Relaxed structures from a DFT study of interstitial O near the interface of Al2O3 on Al0.25Ga0.75N(0001)

They can include metastable forms and reference structures, such as a clean host or a free molecule. Learned potentials proposed many of the starting structures, and made any amorphous part.

A periodic cell (Al71Ga56H4N75O80, charge -2), relaxed in HSE06:
286
Lattice="11.4785 0 0 -0.4415 11.47 0 -0.3357 -0.4538 23.5157" pbc="T T T"
N 3.493 0.892 0.004
N 5.582 3.185 0.032
N 0.799 10.097 0.046
N 8.735 2.4 0.14
N 2.528 4.001 0.11
N 10.959 4.798 0.1
N 7.856 5.497 0.052
N 0.362 1.685 0.192
N 4.717 6.295 0.17
N 6.931 8.594 0.169
N 3.95 9.337 0.231
N 6.542 0.17 0.299
N 1.74 7.085 0.261
N 10.056 7.843 0.299
N 9.123 10.925 0.305
Al 5.177 1.463 0.715
Ga 2.186 2.185 0.723
Ga 10.486 3.011 0.746
Ga 7.359 3.721 0.676
Ga 2.566 10.629 0.74
Ga 4.321 4.475 0.75
Ga 1.227 5.26 0.802
Ga 9.584 6.003 0.797
Ga 6.542 6.759 0.756
Al 3.494 7.574 0.822
Ga 0.366 8.357 0.844
Al 5.671 9.838 0.839
Ga 10.962 11.344 0.802
Al 8.294 0.721 0.865
Ga 8.685 9.093 0.872
N 5.176 1.399 2.649
N 8.258 0.683 2.736
N 2.16 2.175 2.688
N 10.529 2.973 2.696
N 7.414 3.726 2.664
N 4.319 4.5 2.704
N 9.627 6.016 2.748
N 6.53 6.784 2.7
N 3.406 7.556 2.701
N 5.672 9.887 2.718
N 2.552 10.674 2.688
N 10.961 11.374 2.741
N 1.251 5.307 2.752
N 0.411 8.312 2.782
N 8.754 9.091 2.779
Al 6.514 0.186 3.307
Al 3.445 0.93 3.321
Ga 8.748 2.476 3.344
Ga 5.648 3.209 3.294
Ga 7.845 5.502 3.347
Ga 4.759 6.291 3.35
Ga 3.862 9.364 3.312
Ga 0.379 1.7 3.363
Ga 2.561 3.978 3.35
Ga 10.963 4.75 3.383
Al 1.7 7.049 3.38
Ga 10.089 7.808 3.38
Ga 6.983 8.56 3.351
Ga 0.824 10.121 3.406
Ga 9.178 10.887 3.383
N 6.538 0.182 5.192
N 3.406 0.894 5.222
N 5.662 3.24 5.233
N 3.832 9.388 5.235
N 0.335 1.721 5.314
N 8.804 2.475 5.297
N 2.563 3.973 5.295
N 10.95 4.707 5.334
N 7.836 5.537 5.292
N 4.808 6.328 5.298
N 1.693 7.041 5.274
N 10.067 7.837 5.323
N 7.047 8.522 5.27
N 0.848 10.133 5.346
N 9.194 10.835 5.328
Ga 5.173 1.454 5.831
Ga 5.656 9.809 5.772
Ga 8.304 0.675 5.899
Ga 7.429 3.731 5.91
Ga 4.338 4.518 5.9
Ga 9.626 6.027 5.923
Al 6.552 6.8 5.898
Al 8.757 9.079 5.921
Ga -0.07 -0.082 5.981
Ga 2.125 2.186 5.979
Al 10.526 2.958 5.95
Ga 1.251 5.26 5.963
Ga 3.456 7.615 5.962
Ga 0.377 8.331 5.954
Al 2.585 10.634 5.952
N 5.665 9.749 7.626
N 5.173 1.497 7.74
N 4.291 4.506 7.833
N 6.56 6.785 7.778
N 8.787 9.097 7.813
N 2.604 10.629 7.845
N -0.047 -0.049 7.932
N 8.287 0.698 7.868
N 2.098 2.221 7.948
N 10.521 2.902 7.851
N 7.458 3.698 7.852
N 1.28 5.237 7.926
N 9.643 6.015 7.858
N 3.473 7.684 7.897
N 0.376 8.327 7.895
Ga 6.468 0.111 8.213
Ga 5.644 3.223 8.439
Ga 4.762 6.33 8.422
Ga 6.979 8.61 8.41
Al 8.76 2.445 8.459
Al 2.595 3.972 8.495
Ga 10.936 4.723 8.506
Ga 7.858 5.52 8.462
Ga 1.735 7.085 8.528
Ga 10.084 7.802 8.51
Ga 9.198 10.886 8.524
Ga 3.499 0.904 8.6
Al 0.363 1.691 8.558
Al 4.004 9.549 8.65
Ga 0.859 10.109 8.557
O 4.953 11.025 9.563
N 8.806 2.511 10.317
N 4.764 6.253 10.333
N 6.901 8.735 10.35
N 5.617 3.214 10.377
N 2.659 3.989 10.407
N 7.805 5.547 10.405
N 0.314 1.694 10.505
N 10.887 4.711 10.472
N 1.649 7.007 10.487
N 10.044 7.775 10.457
N 3.72 9.269 10.529
N 0.829 10.064 10.524
N 9.205 10.893 10.466
N 3.377 0.907 10.582
Ga 7.413 3.708 10.882
Ga 1.236 5.201 10.906
Ga 6.477 6.896 10.934
Al 10.476 2.949 11.042
Al 4.416 4.534 10.982
Ga 8.699 9.121 10.986
Al 5.561 10.071 11.024
Ga 2.103 2.238 11.098
Ga 3.452 7.508 11.072
Ga 0.332 8.268 11.135
Ga -0.075 -0.168 11.191
Ga 5.213 1.432 11.18
Ga 9.531 6.015 11.155
Al 2.543 10.577 11.178
Ga 8.401 0.774 11.255
N 6.661 0.317 11.582
H 9.321 1.142 12.527
O 7.409 3.33 12.731
O 4.837 4.732 12.725
O 6.565 7.231 12.73
O 5.228 9.608 12.739
O 1.205 5.072 12.756
O 9.012 8.948 12.821
O 10.472 3.134 12.864
O 3.759 7.192 12.872
O 4.65 2.138 12.969
O 1.837 2.511 13.009
O 9.011 6.113 13
O -0.25 10.723 13.003
O 2.587 10.809 13.005
O 0.211 7.92 13.071
Al 5.78 3.397 13.517
Al 8.103 7.618 13.539
Al 8.854 2.781 13.666
Al 0.528 3.652 13.682
Al 5.196 8.061 13.686
Al 0.837 6.436 13.815
Al 4.211 10.562 13.797
Al 10.525 9.213 13.904
Al 3.911 5.743 13.961
Al 3.256 2.33 14.053
Al 1.567 -0.254 14.211
O -0.368 5.398 14.637
O 8.599 1.284 14.661
O 5.439 0.307 14.811
Al 9.307 5.68 14.772
O 2.31 6.192 14.797
O 6.925 8.475 14.761
O 3.901 3.89 14.861
O 4.176 9.177 14.894
O 0.345 0.836 15.023
O 8.977 3.911 15.005
O 5.067 6.636 14.97
O 9.568 7.591 15
O 2.97 0.899 15.1
O 6.507 2.934 15.096
O 9.436 10.177 15.106
O 0.778 9.739 15.185
Al 10.091 0.432 15.261
Al 6.938 1.059 15.373
O 0.819 3.378 15.421
O 7.517 5.823 15.521
Al 7.962 9.486 15.81
Al 6.47 7.18 16.008
Al 7.465 4.113 16.143
Al 4.423 0.763 16.319
Al -0.154 4.733 16.35
O 7.214 10.958 16.367
Al 0.516 1.918 16.523
Al 2.26 6.355 16.54
Al 4.323 3.964 16.593
Al 3.98 8.997 16.581
O 10.281 1.238 16.797
O 9.707 5.669 16.818
O 2.441 8.1 16.841
Al 0.968 9.18 16.809
Al 9.621 7.461 16.894
O 6.099 1.298 16.994
O 7.962 8.152 16.997
O 3.834 2.346 17.122
O 0.676 6.069 17.07
O 5.274 7.919 17.236
O 5.913 4.469 17.25
O 10.793 8.771 17.305
O 3.891 10.656 17.284
O 3.253 5.171 17.392
O -0.264 3.379 17.547
O 8.448 3.681 17.647
Al 7.129 0.257 17.871
Al 9.571 2.365 17.934
O 1.48 1.342 17.985
O 1.553 9.848 18.402
Al 9.063 5.225 18.539
O 8.441 1.077 18.623
Al 3.274 2.266 18.794
O 9.715 7.101 18.857
Al 5.051 7.584 18.958
Al 10.261 9.197 18.975
Al 1.492 -0.049 19.111
Al 5.885 4.555 19.065
O 5.871 10.696 19.058
O 2.087 3.587 19.229
O 8.666 10.012 19.213
Al 4.047 10.584 19.184
O -0.655 10.92 19.193
Al 0.251 3.333 19.317
Al 2.917 5.222 19.276
O 3.731 8.741 19.272
O 4.651 5.929 19.38
O 1.701 6.572 19.414
Al 9.806 0.377 19.539
O 3.384 0.559 19.456
O 10.504 2.051 19.477
O 4.782 3.205 19.544
O 10.627 4.819 19.494
Al 1.932 8.377 19.52
O 7.529 5.11 19.579
Al -0.179 6.554 19.641
Al 7.083 9.612 19.708
O 6.486 8.016 19.805
O 0.108 8.42 19.939
O 1.566 -0.315 21.021
O 6.708 2.003 21.223
O 0.53 3.497 21.21
O 3.034 5.027 21.186
O 3.966 10.55 21.17
O 9.265 0.521 21.273
O 2.035 8.619 21.336
O 3.405 2.207 21.436
Al 5.221 2.858 21.427
O 5.798 4.676 21.426
O 10.817 6.278 21.428
Al 3.174 0.389 21.542
O 8.93 3.762 21.471
Al 7.593 5.043 21.512
O 7.217 9.683 21.481
O 8.017 6.845 21.593
O 4.815 7.574 21.591
O 10.013 9.195 21.601
Al 0.463 9.533 21.614
Al 2.224 3.544 21.743
Al 10.589 4.461 21.69
Al 6.622 7.995 21.743
Al 8.328 2.037 21.763
Al 4.469 5.819 21.813
Al 3.662 8.939 21.881
Al 9.636 7.45 21.987
Al 8.736 10.391 22.004
H 0.024 1.21 22.689
H 6.236 -0.298 22.791
H 1.362 6.647 22.758

A periodic cell (Al71Ga56H4N75O79), relaxed in r2SCAN:
285
Lattice="11.4785 0 0 -0.4415 11.47 0 -0.3357 -0.4538 23.5157" pbc="T T T"
N 3.485 0.885 0.015
N 5.571 3.176 0.04
N 2.523 3.998 0.122
N 10.942 4.795 0.112
N 7.835 5.495 0.069
N 0.794 10.089 0.059
N 0.347 1.682 0.194
N 8.713 2.397 0.154
N 4.705 6.289 0.207
N 6.913 8.594 0.189
N 6.528 0.163 0.322
N 1.729 7.079 0.277
N 10.032 7.843 0.328
N 3.944 9.328 0.256
N 9.105 10.922 0.332
Al 5.167 1.456 0.732
Ga 2.172 2.178 0.723
Ga 10.466 3.006 0.749
Ga 7.34 3.719 0.693
Ga 4.316 4.462 0.771
Ga 1.212 5.252 0.805
Ga 9.563 5.998 0.812
Ga 6.533 6.764 0.786
Al 3.48 7.571 0.847
Ga 0.347 8.35 0.85
Ga 2.558 10.621 0.758
Ga 10.949 11.339 0.805
Al 8.275 0.719 0.888
Ga 8.658 9.091 0.905
Al 5.659 9.837 0.868
N 5.159 1.388 2.679
N 2.14 2.167 2.697
N 10.502 2.968 2.701
N 7.384 3.724 2.691
N 4.307 4.486 2.73
N 6.513 6.799 2.742
N 3.388 7.554 2.734
N 2.541 10.663 2.716
N 10.941 11.369 2.747
N 8.229 0.679 2.768
N 1.228 5.299 2.757
N 9.6 6.009 2.765
N 0.382 8.3 2.789
N 8.713 9.087 2.821
N 5.651 9.893 2.756
Al 3.426 0.927 3.333
Ga 5.627 3.188 3.329
Ga 2.538 3.973 3.344
Ga 3.857 9.359 3.347
Al 6.492 0.184 3.355
Ga 0.35 1.699 3.353
Ga 8.724 2.475 3.359
Ga 10.938 4.742 3.382
Ga 7.82 5.499 3.365
Ga 4.743 6.278 3.357
Al 1.671 7.039 3.373
Ga 10.058 7.801 3.383
Ga 6.94 8.579 3.415
Ga 0.799 10.108 3.39
Ga 9.158 10.888 3.395
N 3.375 0.885 5.245
N 6.509 0.18 5.268
N 0.293 1.725 5.31
N 8.772 2.473 5.312
N 5.633 3.2 5.289
N 2.537 3.974 5.297
N 10.917 4.701 5.34
N 7.799 5.542 5.319
N 4.79 6.306 5.316
N 1.653 7.027 5.27
N 10.024 7.829 5.333
N 3.827 9.377 5.297
N 0.819 10.111 5.332
N 9.177 10.832 5.346
N 6.977 8.566 5.37
Ga 8.283 0.671 5.928
Ga 5.139 1.419 5.91
Ga 2.077 2.193 5.94
Ga 7.406 3.725 5.925
Ga 4.315 4.495 5.903
Ga 9.597 6.017 5.926
Al 6.522 6.806 5.921
Ga 3.417 7.566 5.909
Ga 0.336 8.316 5.935
Al 8.73 9.08 5.93
Ga 5.613 9.87 5.925
Al 2.538 10.62 5.919
Ga -0.077 -0.084 5.951
Al 10.486 2.959 5.968
Ga 1.212 5.247 5.951
N 8.643 0.695 7.843
N 4.995 1.453 7.839
N 4.277 4.479 7.845
N 6.529 6.821 7.812
N 8.759 9.068 7.829
N 2.565 10.582 7.821
N 0.043 -0.058 7.905
N 2.001 2.257 7.914
N 10.494 2.945 7.876
N 7.427 3.698 7.874
N 1.252 5.223 7.925
N 9.611 5.998 7.87
N 3.41 7.579 7.862
N 0.336 8.297 7.888
N 5.515 9.826 7.87
Ga 4.758 6.279 8.416
Ga 6.954 8.646 8.446
Ga 3.264 0.928 8.507
Al 0.298 1.708 8.547
Al 8.739 2.475 8.531
Ga 5.632 3.182 8.451
Al 2.571 3.971 8.48
Ga 10.916 4.724 8.52
Ga 7.829 5.521 8.47
Ga 1.663 7.032 8.505
Ga 10.051 7.764 8.515
Al 3.802 9.313 8.463
Ga 0.832 10.063 8.54
Ga 9.357 10.793 8.483
Ga 6.008 0.087 8.759
N 7.643 0.847 8.949
N 4.773 6.262 10.341
N 8.894 2.618 10.435
N 5.616 3.209 10.393
N 2.664 3.982 10.396
N 7.801 5.557 10.423
N 6.919 8.771 10.384
N 3.801 9.368 10.367
N 9.324 10.866 10.434
N 3.263 0.881 10.482
N 0.298 1.704 10.508
N 10.917 4.752 10.498
N 1.686 7.032 10.482
N 10.042 7.766 10.463
N 0.85 10.02 10.505
Ga 8.399 0.744 10.731
Ga 7.41 3.724 10.937
Ga 1.263 5.215 10.906
Ga 5.07 1.414 10.998
Al 4.401 4.53 10.99
Ga 6.498 6.885 10.955
Ga 3.478 7.559 10.983
Ga 8.749 9.138 11.016
Al 5.5 9.883 10.986
Ga 2.066 2.25 11.083
Al 10.535 3.006 11.1
Ga 0.326 8.248 11.146
Al 2.524 10.583 11.117
Ga -0.005 -0.17 11.195
Ga 9.537 6.016 11.18
H 7.563 0.468 12.006
O 1.207 5.008 12.74
O 6.604 7.369 12.717
O 5.312 9.932 12.719
O 4.728 2.006 12.833
O 7.348 3.389 12.767
O 4.753 4.753 12.753
O 3.881 7.473 12.783
O 9.074 8.967 12.832
O 10.455 3.014 12.917
O 2.577 10.769 12.908
O 1.878 2.439 13.007
O 9.004 6.105 13.021
O -0.238 10.736 13.002
O 0.239 7.879 13.054
Al 5.703 3.366 13.619
Al 8.164 7.648 13.558
Al 8.784 2.887 13.742
Al 0.55 3.593 13.701
Al 5.323 8.299 13.7
Al 4.004 6.026 13.805
Al 0.856 6.387 13.797
Al 4.145 10.756 13.843
Al 3.33 2.159 13.984
Al 10.586 9.19 13.954
Al 1.15 11.149 14.192
O 8.69 1.234 14.443
O -0.345 5.358 14.607
O 2.425 6.177 14.669
O 5.564 0.399 14.809
O 4.166 3.521 14.845
Al 9.346 5.706 14.81
O 6.974 8.569 14.755
O 5.119 6.779 14.914
O 4.249 9.312 14.863
O 3.129 0.666 14.982
O 9.609 7.606 14.993
O 0.46 0.808 15.059
O 6.717 2.9 15.083
O 9.045 3.948 15.077
O 0.76 9.645 15.127
O 9.498 10.201 15.115
Al 10.174 0.463 15.186
Al 7.073 1.08 15.396
O 0.895 3.371 15.428
O 7.533 5.851 15.536
Al 8.025 9.552 15.836
Al 6.521 7.241 16.013
Al 7.502 4.136 16.19
Al -0.102 4.751 16.346
Al 4.538 0.758 16.355
Al 2.366 6.357 16.435
O 7.301 11.035 16.383
Al 0.544 1.936 16.546
Al 4.351 3.859 16.588
Al 4.038 9.034 16.556
O 10.26 1.344 16.694
O 2.525 8.107 16.74
O 9.757 5.699 16.825
Al 0.996 9.116 16.781
O 0.748 6.157 16.89
Al 9.654 7.48 16.915
O 6.17 1.344 17.02
O 7.995 8.183 16.981
O 3.82 2.261 17.133
O 5.931 4.418 17.228
O 5.318 7.95 17.222
O 3.272 5.111 17.294
O 10.812 8.784 17.305
O 3.962 10.666 17.295
O -0.21 3.416 17.556
O 8.485 3.713 17.679
Al 7.174 0.292 17.916
Al 9.608 2.391 17.942
O 1.493 1.317 17.979
O 1.573 9.81 18.367
O 8.496 1.105 18.641
Al 9.077 5.253 18.565
Al 3.276 2.239 18.816
O 9.724 7.126 18.87
Al 5.067 7.583 18.945
Al 10.271 9.208 18.981
Al 1.516 -0.08 19.096
Al 5.889 4.548 19.052
O 5.904 10.714 19.077
O 2.103 3.589 19.208
Al 2.924 5.22 19.249
O 8.675 10.022 19.211
Al 4.085 10.576 19.213
O -0.638 10.924 19.177
Al 0.275 3.364 19.337
O 4.647 5.92 19.304
O 3.745 8.735 19.263
O 1.688 6.565 19.365
O 3.393 0.529 19.465
O 10.559 2.057 19.47
O 4.787 3.192 19.528
O 10.641 4.847 19.5
Al 1.948 8.37 19.529
Al 9.843 0.392 19.569
O 7.523 5.132 19.578
Al -0.181 6.578 19.699
Al 7.101 9.609 19.725
O 6.494 8.014 19.807
O 0.12 8.433 19.957
O 1.576 -0.342 21.017
O 6.703 1.988 21.217
O 0.538 3.523 21.218
O 3.037 5.036 21.175
O 3.981 10.533 21.19
O 9.285 0.528 21.293
O 2.047 8.591 21.348
O 3.397 2.203 21.426
Al 5.218 2.849 21.423
O 5.784 4.674 21.423
O 8.923 3.764 21.47
Al 7.58 5.046 21.517
O 10.812 6.29 21.462
O 7.22 9.68 21.498
Al 3.175 0.376 21.551
O 8.009 6.843 21.608
O 4.815 7.556 21.597
O 10.008 9.197 21.617
Al 0.467 9.518 21.627
Al 10.583 4.464 21.712
Al 8.32 2.036 21.774
Al 2.23 3.553 21.757
Al 6.616 7.993 21.758
Al 4.46 5.81 21.856
Al 3.668 8.924 21.907
Al 9.619 7.459 22.017
Al 8.735 10.395 22.03
H 0.006 1.206 22.688
H 6.222 -0.309 22.811
H 1.359 6.646 22.771
